DFT results

r2SCAN+rVV10 run on bare Ru(0001) surface, loss peak (mostly the scissor of NH2 bonded to two Ru) in the infrared difference spectrum (after less before, reacting groups only, field normal to the surface, 20 cm-1 line width) of the step NH2* → NH* + H* (earlier: NH2 is adsorbed alone), 1.0 nm² supercell (remark: not checked against measurements; the product may have lower forms) finished: infrared (IR) absorption intensity lost per simulation cell, as for one line of the same height = 30 km/mol
r2SCAN+rVV10 run on H-covered Ge(001)-2×1, with its top layer of Si, loss peak (mostly the Si-H stretch of SiH2 bonded to two Ge; the lower in wavenumber of 2 such) in the infrared difference spectrum (after less before, reacting groups only, field normal to the surface, 20 cm-1 line width) of the step H* + H* → H2(g) (with both atoms from the first of two neighbouring top atoms that aren't dimerised (SiH-H and SiH-H); each site atom also has an outer H), 2.6 nm² supercell (remark: not checked against measurements; the product may have lower forms) finished: infrared (IR) absorption intensity lost per simulation cell, as for one line of the same height = 8.8 km/mol
r2SCAN+rVV10 run on hydroxylated α-cristobalite SiO₂(101) (single silanols, 4.9 OH/nm²), loss peak (mostly the O-H stretch of hydrogen-bonded OH bonded to La and Si; the higher in wavenumber of 2 such) in the infrared difference spectrum (after less before, reacting groups only, field normal to the surface, 20 cm-1 line width) of the step La-O-H* + Hf(NMe2)4 → La-O-Hf(NMe2)3* + HNMe2 (earlier: LaCp3 binds at O-H and loses Cp as CpH, then H2O replaces the grafted group's Cp with OH, releasing CpH (twice)), 1.6 nm² supercell (remark: not checked against measurements; other bonds also changed, which the equation doesn't show; the product may have lower forms) finished: infrared (IR) absorption intensity lost per simulation cell, as for one line of the same height = 380 km/mol
r2SCAN+rVV10 run on bare Mo(110) surface, loss peak (mostly the antisymmetric stretch of H bonded to Mo and Si) in the infrared difference spectrum (after less before, reacting groups only, field normal to the surface, 20 cm-1 line width) of the step SiH2* → SiH* + H* (earlier: SiH4 dissociates at its bond to H, then the fragment gives H to the face), 1.1 nm² supercell (remark: not checked against measurements; the product may have lower forms) finished: infrared (IR) absorption intensity lost per simulation cell, as for one line of the same height = 1.0 km/mol